Calculated properties

formula & space group & case & functional & remark & surface energy [J/m²] \\
\hline
Hf$_4$ZnAlN$_2$ & P$\bar{6}$m2 & (11$\bar{2}$0) facet, 8.0 Å film & r2SCAN+SOC & doubtful: it includes the strain energy of another functional's geometry & 2.1 \\
Pd$_3$Ni$_3$Ge$_2$Si & P$\bar{6}$2m & (10$\bar{1}$0) facet, 10.7 Å film & SevenNet-0 (machine-learned potential) & - & 1.2 \\
Nb$_3$IrPt$_2$ & P4/mmm & (1 1 0) facet, 6.0 Å film & HSE & doubtful: it includes the strain energy of another functional's geometry & 2.7 \\
Ni$_3$AgSn$_2$Sb & Cm & (0 1 0) facet, 10.3 Å film & GAM & doubtful: it includes the strain energy of another functional's geometry & 0.7 \\
Sc$_3$BiTe$_2$ & I4/mmm & (1 1 0) facet, 11.7 Å film & HSE & doubtful: it includes the strain energy of another functional's geometry & 0.3 \\
Zr3RuRh2 & P-3m1 & (10-10) surface, 4.0 Å film & r2SCAN+rVV10+SOC & doubtful: it includes the strain energy of another functional's geometry & 2.2 \\
ordered Ba$_{0.75}$Ca$_{0.25}$ & P4/mmm & (1 1 0) facet, 6.8 Å film & r2SCAN+SOC & - & 0.3 \\
ZrRu2Si2 & I4/mmm & (100) surface, 4.1 Å film & MACE-MPA-0 (machine-learned potential) & - & 1.9 \\
MgTiZn$_2$ & Fm$\bar{3}$m & (1 1 0) facet, 6.7 Å film & PET-MAD-S 1.6 (machine-learned potential) & - & 1.3 \\
ordered Ga$_{0.25}$Al$_{0.75}$P$_{0.5}$Sb$_{0.5}$ & Cm & (0 1 0) facet, 10.3 Å film & GGA-PBEsol & - & 0.7 \\
Ag2HgSiS3Te & Cm & (010) surface, 11.9 Å film & vdW-DF3-opt1 & doubtful: it includes the strain energy of another functional's geometry & 0.4 \\
PuOs2Si2 & I4/mmm & (100) surface, 4.1 Å film & PBEsol+SOC & - & 2.4 \\
W3CrB4 & Imm2 & (010) surface, 7.7 Å film & PET-OMat-S (machine-learned potential) & - & 3.4 \\
SrMn$_2$F$_6$ & C2/m & (0 1 0) facet, 8.1 Å film & GGA-PBEsol & not the ground state & 0.4 \\
LaNiCu$_2$ & R3m & (11$\bar{2}$0) facet, 4.1 Å film & r²SCAN & - & 1.3 \\
La$_2$NiGaSi$_2$ & Imm2 & (0 1 0) facet, 4.2 Å film & PET-OMat-S (machine-learned potential) & - & 1.1 \\
CsNaTe & P4/nmm & (100) surface, 5.2 Å film & PET-OMat-S (machine-learned potential) & - & 0.2 \\
TiPtCuAl & F$\bar{4}$3m & (1 1 0) facet, 6.5 Å film & HSE & doubtful: it includes the strain energy of another functional's geometry & 1.9 \\
HoSF & P4/nmm & (100) surface, 5.6 Å film & GGA-PBEsol & - & 0.9 \\
Ag2SeO4 & Fddd & (001) surface, 12.5 Å film & r2SCAN+D3(BJ) & - & 0.5 \\
Cu$_7$Al$_6$ & R$\bar{3}$m & (10$\bar{1}$1) facet, 4.1 Å film & r²SCAN & - & 1.4 \\
Cd5HgO6 & C2/m & (010) surface, 15.0 Å film & PET-MAD-S 1.6 (machine-learned potential) & - & 1.5 \\
Ti$_3$Au$_5$ & P4/mmm & (1 1 0) facet, 12.0 Å film & GGA-PBEsol & - & 1.5 \\
ScW & P4/nmm & (0 0 1) facet, 7.5 Å film & GGA-PBEsol & - & 0.8 \\
LaCo2Ga5 & Immm & (100) surface, 7.9 Å film & r²SCAN & - & 1.4 \\
Sr3In2P4 & Pnnm & (001) surface, 6.4 Å film & SevenNet-l3i5 (machine-learned potential) & - & 0.8 \\
Pb$_5$CdS$_6$ & C2/m & (0 1 0) facet, 18.5 Å film & MACE-MPA-0 (machine-learned potential) & - & 0.3 \\
Ca$_3$InGa & Cmcm & (0 0 1) facet, 10.5 Å film & vdW-DF-cx & doubtful: it includes the strain energy of another functional's geometry & 0.8 \\
Sc$_2$PtPdGa$_4$ & Amm2 & (0 1 0) facet, 10.6 Å film & GGA-PBEsol & - & 1.7 \\
SrS$_2$ & C2/c & (0 1 0) facet, 4.5 Å film & r²SCAN & - & 0.7 \\
MgSc2Au4In & R-3m & (11-20) surface, 9.4 Å film & HSE & doubtful: it includes the strain energy of another functional's geometry & 1.1 \\
Pt$_4$Cu$_3$Sn & I4/mmm & (1 0 0) facet, 6.0 Å film & SevenNet-0 (machine-learned potential) & - & 1.5 \\